Simulation summary

At the r2SCAN meta-GGA level, Al2Zn3Ag3(0 1 0) surface (space group C2/m, monoclinic) (thickness t = 6.9 Å) shows a mean distance to the nearest neighbour of 2.674 Å, a distance between the film's outermost nuclei of 4.832 Å and a shortest distance between two atoms of 2.574 Å.

According to r2SCAN meta-GGA, IrSrGe3(1 0 0) surface (space group I4mm, tetragonal) (thickness t = 6.7 Å) has a surface energy of 0.94 J/m2.

At the optB88-vdW level, the (110) surface of HfAlC2 (space group P4/mmm) (9.0 Å film) shows a work function of 4.49 eV.

At the r2SCAN+D3(BJ) level, the (010) surface of Ta2NbW3 (space group Cmmm) (20.4 Å film) shows a work function of 4.77 eV.

According to DFT-LDA, a neutral silver vacancy defect (Vac_Ag) (next to 10 Ag and 2 Se) in Ag5Se (space group P-62m, hexagonal) (36-atom supercell) has a density of states within about 0.4 eV of the Fermi level of 0.207 states/eV per atom.

At the r2SCAN meta-GGA level, a neutral nitrogen vacancy defect (Vac_N) (next to 1 Mg and 3 Sc) in SnSc6MgN8 (space group P-42m, tetragonal) (32-atom supercell) shows a net spin moment of the cell of 1 μB and a largest spin moment on one atom of 0.062 μB.

At the GAM level, AgPdCa (space group Imma, orthorhombic) shows a volume of 22.5 Å³/atom.

According to DFT-LDA, Ir2MgO6(0 0 1) surface (space group P42/mnm, tetragonal) (thickness t = 4.6 Å) has a work function of 5.60 eV.

According to r2SCAN+rVV10, iridium at the rhodium position (Ir_Rh) in RhTe6I3 (space group R-3c, rhombohedral) (on 1 of 4 sublattice sites) has a lattice constant a of 15.48 Å, a lattice constant c of 10.00 Å, a mean distance from the doped site to its 6 nearest neighbours of 2.684 Å and a change in volume per atom of 0.035 %.

At the r2SCAN+D3(BJ)-ATM level, KBa2BiO (space group P2/m) shows a calculated widest gap near the Fermi level of 0.525 eV and a calculated gap between filled and empty levels of 0.525 eV.

At the OFR2 level, a (010) film of TaPd6Cu5 (about 12 Å thick ({110} on the underlying tetragonal axes), with Au for the outermost Cu) shows a density of states within about 0.2 eV of the Fermi level of 0.351 states/eV per atom.

According to DFT-LDA, a sheet of TlCuSe (space group P4/nmm) (2 layers) has a calculated smallest direct gap of 0.663 eV.

At the DFT (PBEsol) level, arsenic at the niobium position (As_Nb) in Nb3S4 (space group P63/m, hexagonal) (on 1 of 12 sublattice sites) shows a density of states within about 0.4 eV of the Fermi level of 0.415 states/eV per atom.

According to vdW-DF, Ga3Y2LaN6 (space group C2, monoclinic) has a mean electron effective mass of 0.72 m_e.

According to DFT (PBEsol), phosphorus at the antimony position (P_Sb) in Zr5Sb3As (space group P63/mcm, hexagonal) (on 1 of 12 sublattice sites) has a substitution energy of -0.43 eV.

According to DFT-LDA, Sr5Se4Te (space group I4/m, tetragonal) (remark: doubtful: it includes the strain energy of another functional's geometry) has a formation energy of -2.02 eV/atom.

According to OFR2, a neutral scandium-on-tin antisite defect (Sc_Sn) in SnSc2Mg (space group P4/mmm, tetragonal) (32-atom cell, μi = μi(pure element)) (remark: doubtful: it includes the strain energy of another functional's geometry) has a formation energy of 2.44 eV.

At the HSE06 hybrid DFT level, Ta substituting for Nb (6-fold site) in LuAlNb2O8 (space group P1) (1 in 6) shows a calculated widest gap near the Fermi level of 4.910 eV and a calculated gap between filled and empty levels of 4.910 eV.

According to DFT (PBEsol), zirconium at the vanadium position (Zr_V) (site 2 of 2) in V2Ta2SrO11 (space group Cm, monoclinic) (on 1 of 4 sublattice sites) has a net spin moment of the cell of 1 μB and a largest spin moment on one atom of 0.529 μB.

According to r2SCAN meta-GGA, a neutral vanadium vacancy defect (Va_V) (next to 4 Pd and 10 V) in PdV7 (space group I4/mmm, tetragonal) (32-atom supercell) has a density of states within about 0.4 eV of the Fermi level of 1.091 states/eV per atom.

At the SCAN level, Bi2ScNaO6 (space group R3, rhombohedral) (remark: doubtful: it includes the strain energy of another functional's geometry) shows a formation energy of -1.87 eV/atom.

At the HSE06 hybrid DFT level, SnSi3 (space group Pmmn) shows a calculated smallest direct gap of 0.940 eV.

According to DFT (PBEsol), Ni2Co5Fe (space group I4/mmm, tetragonal) has a bulk modulus of 232 GPa.

At the r2SCAN+rVV10 level, Re substituting for Mn in Ti2MnPd9 (space group P4/mmm) (1 in 4) shows a density of states within about 0.4 eV of the Fermi level of 0.377 states/eV per atom, a spin polarisation near the Fermi level of 12.52 %, a net spin moment of the cell of 14.38 μB and a largest spin moment on one atom of 4.375 μB.